Within r2SCAN molecular dynamics, one impact of a neutral 25 eV Ar atom on Cl-passivated Si(111) (one Cl per top-layer Si) (incident along the surface normal, aim point 0.1 Å from the topmost Si, trajectory 0.10 Å from Cl (2.1 Å above the top) and 0.10 Å from a top Si, T = 0 K, depth measured down from the topmost host atom (negative above)) (remark: one trajectory, not a mean) is found to have an increase in potential energy at t = 68.8 fs of 8.40 eV, an increase in potential energy at t = 97.2 fs of 14.30 eV, an increase in potential energy at t = 128.1 fs of 13.51 eV, an increase in potential energy at t = 170.1 fs of 11.53 eV and an increase in potential energy at t = 506.1 fs of 8.47 eV. GaP (F-43m) at a substitutional Mg doping level of 3.9×10²⁰ cm⁻³ (Ga-site dopant fraction x = 1.56%) (periodic neutral impurities, r2SCAN lattice of the undoped host, spin-orbit coupling neglected) was studied in TASK on r2SCAN geometries (remark: not checked against measurements), where its Fermi energy below the valence band edge for jellium doping of the pure host to the same hole density equals 0.145 eV.